Simulation summary

Crystal & Space group & Case & Method & Remark & ⁶⁹Ga isotropic hyperfine coupling [MHz] & Anisotropic part (A∥ − a$_{iso}$)/2 of the ⁶⁹Ga hyperfine interaction [MHz] \\
\hline
monoclinic gallium sesquioxide & - & substitutional Fe on the Ga site complexed with substitutional Al on the Ga site, charge +1, spin 2, on the Ga site with 6 O at a mean 2.00 Å and the Ga site with 6 O at a mean 2.00 Å, about C1 symmetry, nucleus: Ga with 4 O at 1.82 to 1.90 Å, 3.29 Å from the atom with the most spin & DD-PBE0 on HSE06 geometries & the ground state is unsure; the isotropic part lacks core polarization & 7.84 & 0.82 \\
wurtzite GaN & P63mc & interstitial Ag, charge +2, spin 1/2, about Cs symmetry, nucleus: Ga with 4 N at 1.94 to 1.96 Å, 2.68 Å from the atom with the most spin & HSE06 & the isotropic part lacks core polarization & -22.1 & 0.33 \\
zinc-blende GaAs & F-43m & interstitial Ta, charge +1, spin 1, about C3v symmetry, nucleus: Ga with 4 As at 2.38 to 2.55 Å and 1 Ta at 2.69 Å, 2.69 Å from the atom with the most spin, mean of 3 alike & DD-PBE0 on HSE06 geometries & the isotropic part lacks core polarization & -14.0 & 3.87 \\